Task: estimate the optB88-vdW result for the (110) surface of ZrSnS4 (Imma) (5.1 Å film).
Answer: electron affinity χ 5.01 eV

Task: estimate the LDA result for a nanosheet of WSeTe (#6) (1L).
Answer: electron affinity χ 3.88 eV

Q: What does TPSS give for the (110) α-LiFeO2-type lithium indium oxide surface (4.6 Å thick film)?
A: The electron affinity χ is 3.71 eV.

Task: estimate the GGA-PBE result for a (001) slab of galena (lead sulfide) (#225) (6.0 Å thick film).
Answer: electron affinity χ 2.72 eV
In experiments on PbS (Fm-3m), the electron affinity is 4.6 eV (300 K).

Task: estimate the r²SCAN result for the (11-20) In2AsP surface (#156) (8.4 Å thick film).
Answer: electron affinity χ 3.86 eV

Task: estimate the r2SCAN+D3(BJ) result for the (010) In2AlAsSb2 surface (#44) (19.8 Å thick film).
Answer: electron affinity χ 4.10 eV

Task: estimate the PBE+D3(BJ) result for a nanosheet of MoSTe (#164) (2 monolayers).
Answer: electron affinity χ 5.00 eV

Task: estimate the PBE+D3(BJ) result for the (110) surface of CdO (F-43m) (7.3 Å film).
Answer: electron affinity χ 5.02 eV

Task: estimate the RPBE result for the (100) surface of Li2LuCl5 (I4/m) (8.1 Å film).
Answer: electron affinity χ 3.75 eV

Q: What does revTPSS give for a sheet of InGaSe2 (R3m) (2 layers) (remark: doubtful)?
A: The electron affinity χ is 4.27 eV.

Task: estimate the GGA-PBEsol result for the (111) surface of diamond-cubic Ge (Fd-3m) (9.8 Å film, hydrogen-capped).
Answer: electron affinity χ 4.00 eV

Task: estimate the GGA-PBEsol result for the (100) RbO surface (#71) (10.4 Å thick film).
Answer: electron affinity χ 1.03 eV